{"compound": "N_O with added H near the a-Al2O3/a-InGaZnO4 interface", "system": "0.2 angstroms inside the InGaZnO4 (amorphous) from interface 1", "method": "HISS", "remark": "one site in one model; shallow levels aren't counted; the passivant doesn't stay bonded at the defect; includes a wider rearrangement of the stack; a more oxidized form may be more stable; its depth differs with its charge", "equilibrium trap charge state with EF at Ev of a-InGaZnO4 [e]": 6, "stable charge state at the CBM of amorphous InGaZnO4 [e]": 0.00}
{"compound": "4H-carborundum", "system": "fluorine–scandium complex (FC–ScSi), 4H polytype, charge -1, spin 1/2, on the hexagonal site of Si and the quasi-cubic site of C, about Cs symmetry, nucleus: F with 1 Si at 1.61 Å and 1 Sc at 2.02 Å, part of the defect, 2.02 Å from the atom with the most spin", "method": "HSE06", "Voronoi atomic spin population ρ [electrons]": 0.052, "atomic p spin population ρp (PAW sphere) [electrons]": 0.022}
{"compound": "F diffusion along the Σ11 (113)[1-10] symmetric tilt grain boundary in bcc W", "method": "PBEsol", "remark": "the same calculation in r2SCAN missed its lab check", "Ea along [1-10], with any defect formation energy included [eV]": 0.67, "Ea along [33-2], with any defect formation energy included [eV]": 3.36, "activation energy difference relative to bulk diffusion, along the easiest direction [eV]": -0.37, "segregation-corrected activation energy difference, Qgb + E_seg − Q_bulk (easiest direction) [eV]": -3.68}
{"compound": "clean anatase TiO2(001) with 5.5 O/nm² exchanged for S", "system": "simulation cell with a 1.28 nm² cross-section parallel to the surface", "method": "HSE06//r²SCAN+rVV10", "remark": "the starting surface has a lower form", "Ev of the slab's upper half relative to E_vac [eV]": -7.40, "lowest empty level of the top half of the slab, measured from vacuum [eV]": -5.51}
{"compound": "perovskite CaTiO3:Sr,Hf (4 Sr_Ca + 4 Hf_Ti per 8 f.u.)", "system": "single SQS, zero stress, space group P1, pseudocubic axes with a ≤ b ≤ c", "method": "PBEsol on r²SCAN+rVV10 geometries", "remark": "not checked against measurements", "⟨Z*aa⟩ of Ca [e]": 2.56, "mean Born charge of calcium in the b direction [e]": 2.55, "average dynamical effective charge of calcium in the c direction [e]": 2.42, "⟨Z*aa⟩ of Sr [e]": 2.46, "mean Born charge of strontium in the b direction [e]": 2.49, "average dynamical effective charge of strontium in the c direction [e]": 2.65}
{"compound": "amorphous In-Ga oxide (In:Ga = 2:1)", "system": "Ga atom (bonded to 4 O; 3.98 Å from the defect) at an O vacancy (charge 0; the missing O was bonded to 4 In; nearest metals In at 1.7 Å, In at 1.9 Å, In at 2.3 Å, In at 2.4 Å and Ga at 3.5 Å)", "method": "LAK on r²SCAN geometries", "remark": "such values missed their lab check; a learned potential made the glass; it may ionize in a larger cell; the sign means little, as η is near 1", "⁷¹Ga quadrupolar coupling constant C_Q [MHz]": -21.9}
{"compound": "the reaction Al(CH3CH(CH2)CH3)2(iPr-amd)* → Al(CH3CH(CH2)CH3)2* + iPr-amd* on Al/Cu-terminated θ-CuAl2(101)", "system": "iPr-amd: N,N'-diisopropylacetamidinate", "method": "harmonic transition-state theory on rev-vdW-DF2", "remark": "this method missed its lab check on barriers; the surface itself rearranges", "base-10 logarithm of the forward reaction rate constant in s⁻¹ at 200 °C": 8.9, "base-10 logarithm of the forward reaction rate constant in s⁻¹ at 300 °C": 9.7, "base-10 logarithm of the forward reaction rate constant in s⁻¹ at 400 °C": 10.3, "log10 of the reverse rate constant in s⁻¹ at 300 °C, per site at unit coverages": 5.5, "log10 of the reactive sticking coefficient at 300 °C": -1.3}
{"compound": "gaseous Zr(C15H27N2)(C7H7) (C15H27N2 has SMILES CC(C)(C)c1nc(C(C)(C)C)c(C(C)(C)C)[n-]1, C7H7 has SMILES C1=CC=C[CH-]C=C1)", "system": "from the crystal with space group P21/c, 4 formula units per primitive cell", "method": "rev-vdW-DF2", "total dipole moment μ_tot [D]": 2.05, "average Zr–N bond length [Å]": 2.455, "average Zr–C bond length [Å]": 2.395}
{"compound": "(OH + H)/Ge(100)-(2×1) with one pair on every dimer and all pairs oriented alike along the row", "system": "gain peak (mostly the antisymmetric C-H stretch of CH3 bonded to C; the lower in wavenumber of 2 such) in the infrared difference spectrum (after less before, reacting groups only, field normal to the surface, 20 cm-1 line width) of the step O-H* + Hf(NEtMe)4 → O-Hf(NEtMe)3* + HNEtMe, cell covering 1.3 square nanometres", "method": "r²SCAN+rVV10", "remark": "not checked against measurements; the product may have lower forms", "IR intensity increase ΔI per cell, as one line of the same peak height [km/mol]": 11}
{"compound": "wurtzite gallium(III) nitride", "system": "iron–vacancy complex (FeGa–VGa), total magnetic moment 5 μB for q = -1 and 6 μB for q = -2", "method": "r2SCAN", "remark": "may be a broken-symmetry spin state; the spin is unsure; a lower electronic state was found; such energies were too low in their lab check", "vertical photoluminescence energy for electron capture at charge -1 [eV]": 0.41, "E_opt (vertical), electron photoionization to the conduction band from charge -2 [eV]": 1.20, "Eem^vert (h⁺ capture, initial q = -2) [eV]": 1.16, "E_opt (vertical), hole photoionization to the valence band from charge -1 [eV]": 1.96}
{"compound": "amorphous multicomponent oxide with In, Ga and Zn cations in a mole ratio of 1:4:1", "system": "In atom (neighbours O at 2.09, 2.11, 2.15, 2.23 and 2.25 Å; nearest metal Zn at 3.19 Å; 4.91 Å from the defect) at an O vacancy holding one H (charge 0; as H on metal; the missing O was bonded to 1 In and 2 Ga; nearest metals Ga at 1.7 Å, Ga at 1.9 Å, In at 2.4 Å, Ga at 3.4 Å and Zn at 3.5 Å)", "method": "LAK on r²SCAN geometries", "remark": "a learned potential made the glass; it may ionize in a larger cell; this form is never the stable one in HSE06", "atomic s spin population ρs in the PAW sphere [electrons]": 0.007, "p-electron spin moment of the atom within its PAW sphere [electrons]": 0.002, "local d spin magnetization in the PAW sphere [electrons]": 0.002}
{"compound": "the reaction CH2NH2* → CH2NH* + H* on Al-terminated NiAl(100)", "method": "rev-vdW-DF2", "remark": "not checked against measurements", "ΔE_rxn (species adsorbed separately) [eV]": -0.46}
{"compound": "the reaction Si3H8* → SiH3SiHSiH3* + H* on Si-terminated Mo3Si(110) precovered with 17.0 O per nm²", "system": "1.35 nm² cell", "method": "harmonic transition-state theory on rev-vdW-DF2", "remark": "this method missed its lab check on clean surfaces' barriers; the layer has a lower arrangement that the search missed; the saddle has no imaginary mode on a rigid slab; the surface itself rearranges; counts from the reactant's rearranged layer; the top may be too high, as its layer is in a higher form than the reactant's; the search may have missed a lower arrangement of the layer; may include a further rebuilding of the surface; may be too fast, as any rise to the separated fragments isn't counted", "decadic logarithm of the reactive sticking coefficient at 300 °C in the absence of blocking by the layer": -13.0}
{"compound": "reaction Ni(CH2CHCH2)2* → Ni(CH2CHCH2)* + CH2CHCH2* on Ni-terminated δ-Ni2Si(100) (axes b < a < c) precovered with 22.9 Ni per nm²", "system": "1.05 nm² of surface per periodic cell", "method": "rev-vdW-DF2", "remark": "this method missed its lab check on clean surfaces' barriers; close to its periodic image, so may depend on the cell's size; an adsorbed state may be short-lived; no saddle, as the path falls straight to the products", "energy of the highest point on the proposed path relative to the adsorbed reactant [eV]": 0.13}
{"compound": "reaction Al(Me-amd)Cl2* → Al(Me-amd)Cl* + Cl* on Al-terminated Ni2Al3(10-11)", "system": "Me-amd: N,N'-dimethylacetamidinate", "method": "harmonic transition-state theory on rev-vdW-DF2", "remark": "this method missed its lab check on barriers; the barrier may be far too high, as the path may not begin at the reactant's lowest pose", "base-10 logarithm of the forward reaction rate constant in s⁻¹ at 200 °C": 8.1, "base-10 logarithm of the forward reaction rate constant in s⁻¹ at 300 °C": 9.2, "base-10 logarithm of the forward reaction rate constant in s⁻¹ at 400 °C": 9.9, "log10 of the reverse rate constant in s⁻¹ at 300 °C, per site at unit coverages": 5.1, "log10 of the reactive sticking coefficient at 300 °C": 0.0}
{"compound": "a Si dangling bond (backed by three C) near the interface of SiO2 on 4H-SiC(1-100)", "system": "0.2 Å into the 4H-SiC from interface 1, total charge 0, reaction: Si• + HF → Si-F + H", "method": "r²SCAN+rVV10", "remark": "one path at one site in one model; the released atom ends up bonded, not free; a higher saddle may be missing; the products have a lower arrangement; not checked against measurements", "Ea,rev [eV]": 0.85}